{"compound": "triclinic PdSe4S2Br2", "space_group": "No. 2", "method": "HSE06 hybrid DFT", "theoretical E_g (direct) [eV]": 1.77, "theoretical fundamental gap including spin–orbit effects [eV]": 1.76}
{"compound": "monoclinic La6Rh2O", "space_group": "No. 14", "method": "r2SCAN meta-GGA", "E_form [eV atom⁻¹]": -1.07}
{"compound": "monoclinic PbBOF3", "space_group": "No. 14", "method": "r2SCAN shifted to the HSE06 gap + spin-orbit coupling", "E_onset (direct absorption, α = 1/μm) [eV]": 6.12, "theoretical absorption onset relative to the band gap [eV]": 0.28, "E_onset (direct absorption, α = 10/μm) [eV]": 6.23, "coefficient of direct absorption for 589 nm light [per μm]": 0.00, "ideal solar cell efficiency η (thickness L = 0.5 μm, direct absorption) [%]": 0.0}
{"compound": "SrHPO3·H2O", "space_group": "P21/c", "method": "r2SCAN+rVV10", "electron effective mass along a direction 4° from the reciprocal axis c* [m0]": 1.1, "m_e* along b [m0]": 1.8, "electron effective mass in a direction tilted 4 degrees from the a axis [m0]": 3.0}
{"compound": "orthorhombic Pd2Al", "space_group": "No. 62", "method": "r2SCAN meta-GGA", "DOS at E_F [per eV per atom]": 0.37}
{"compound": "cubic Mg3Mo2Al18", "space_group": "No. 227", "method": "r2SCAN meta-GGA", "DOS at E_F [per eV per atom]": 0.28}
{"compound": "monoclinic Zr2Pd2SnGe", "space_group": "No. 6", "system": "Mössbauer signal from 119Sn nuclei", "method": "r2SCAN meta-GGA", "average Mössbauer isomer shift (IS) referenced to CaSnO3 or SnO2 [mm/s]": 1.56}
{"compound": "orthorhombic LaHfFe10", "space_group": "No. 47", "method": "r2SCAN meta-GGA", "lanthanum 5d density of states at the Fermi energy per eV per lanthanum atom": 0.42, "lanthanum 4f density of states at the Fermi energy per eV per lanthanum atom": 0.081, "hafnium 5d density of states at the Fermi energy per eV per hafnium atom": 0.37, "iron 3d density of states at the Fermi energy per eV per iron atom": 0.52}